## rhombohedral Ta$_2$Mo$_3$Ni (R-3m)
rSCAN results
remark: doubtful: it includes the strain energy of another functional's geometry
ΔH$_f$: 0.0 eV per atom

## Ta2V2CN3 (Pmm2)
OFR2 results
remark: doubtful: it includes the strain energy of another functional's geometry
ΔH$_f$: -1.0 eV per atom

## BaIr2Si2 (I4/mmm)
LDA results
remark: doubtful: it includes the strain energy of another functional's geometry
ΔH$_f$: -0.8 eV per atom

## Rb2CdZrO4 (I-4)
optB88-vdW results
ΔH$_f$: -2.3 eV per atom

## rhombohedral MgSnCu$_3$Ag (R3m)
HSE06 results
ΔH$_f$: -0.1 eV per atom

## monoclinic Ca$_2$WS$_5$ (C2)
GGA-PBEsol results
ΔH$_f$: -1.2 eV per atom

## monoclinic GaScAl$_2$N$_4$ (Cm)
r2SCAN+rVV10 results
ΔH$_f$: -1.3 eV per atom

## monoclinic Mg$_2$RuIn$_2$Ga (C2/m)
OFR2 results
ΔH$_f$: -0.1 eV per atom

## PtRh2Al4 (Cmmm)
GGA-PBEsol results
ΔH$_f$: -0.9 eV per atom

## rhombohedral CdInSbS (R3m)
GGA-PBEsol results
ΔH$_f$: -0.3 eV per atom

## tetragonal ordered Cs$_2$Te$_{0.5}$Se$_{0.5}$ (P4/mmm)
vdW-DF-cx results
ΔH$_f$: -1.3 eV per atom

## tetragonal TiCoAl$_5$ (P4/mmm)
r²SCAN results
ΔH$_f$: -0.4 eV per atom

## monoclinic Ba$_4$SbI$_5$ (C2/m)
r²SCAN results
ΔH$_f$: -2.0 eV per atom

## rhombohedral LiInSe$_2$ (R-3m)
r²SCAN results
ΔH$_f$: -1.0 eV per atom

## orthorhombic SbTaO$_4$ (Pnc2)
r²SCAN results
ΔH$_f$: -2.3 eV per atom

## trigonal InSBr (P3m1)
r2SCAN+rVV10 results
ΔH$_f$: -1.0 eV per atom

## rhombohedral Cd$_2$Mg$_5$Se$_7$ (R3m)
optB86b-vdW results
remark: doubtful: it includes the strain energy of another functional's geometry
ΔH$_f$: -1.1 eV per atom

## orthorhombic Sn$_2$Pb$_2$SSe$_2$Te (Pmm2)
r²SCAN results
ΔH$_f$: -0.5 eV per atom

## trigonal La$_5$YO$_9$ (P3m1)
r²SCAN results
ΔH$_f$: -3.7 eV per atom

## monoclinic TiNbMoSi$_6$ (P2)
r2SCAN+SOC results
ΔH$_f$: -0.5 eV per atom

## cubic MgYFe$_4$ (F-43m)
r²SCAN results
ΔH$_f$: 0.1 eV per atom

## tetragonal Sc$_2$TiGaC (P4/mmm)
SCAN results
remark: doubtful: it includes the strain energy of another functional's geometry
ΔH$_f$: -0.8 eV per atom

## orthorhombic Co$_4$In$_3$Ge (Pmmm)
PET-OMat-S (machine-learned potential) results
ΔH$_f$: 0.1 eV per atom

## cubic ScZrRuZn (F-43m)
MACE-MPA-0 (machine-learned potential) results
ΔH$_f$: -0.4 eV per atom